First-principles data

formula; functional; remark; n-type Schottky barrier [eV]; p-type Schottky barrier [eV]
In(101) (I4/mmm) on top of BaWO₄(001) (I4₁/a); r2SCAN+rVV10 with HSE06 band edges; this method failed a lab check: a barrier's change between two metals on one substrate; 1.53; 4.69
Nb₅Si₃(110) (I4/mcm) on top of BaTe(100) (Fm-3m), fit 2; r2SCAN+rVV10 with HSE06 band edges; this method failed a lab check: a barrier's change between two metals on one substrate; -0.0147; 2.06
monolayer MoSSe (Se side down) on TiS2; r2SCAN+rVV10 with HSE06 band edges; this method failed a lab check: a barrier's change between two contacts, against spectra; 1.77; 0.180
In(101) (I4/mmm) on top of AgInS₂(101) (I-42d); r2SCAN+rVV10 with HSE06 band edges; this method failed a lab check: a barrier's change between two metals on one substrate; 0.169; 1.28
V contact on ZnTe(001); r2SCAN with HSE06 band edges; "this method failed a lab check: a barrier's change between two contacts on one III–V crystal; this method failed a lab check: a barrier's change between two nitrides or other such compounds on Si or Ge"; 1.31; 0.648
Cu(111) (Fm-3m) on top of Ba₃V₂O₈(0001) (R-3m); r2SCAN+rVV10 with HSE06 band edges; this method failed a lab check: a barrier's change between two metals on one substrate; 3.41; 1.93
Pt contact on BP(001); r2SCAN with HSE06 band edges; "this method failed a lab check: a barrier's change between two contacts on one III–V crystal; this method failed a lab check: a barrier's change between two nitrides or other such compounds on Si or Ge"; 1.37; 0.579
Mg(0001)/monolayer MoSe₂; r2SCAN+rVV10 with HSE06 band edges; this method failed a lab check: a barrier's change between two contacts, against spectra; 0.584; 1.22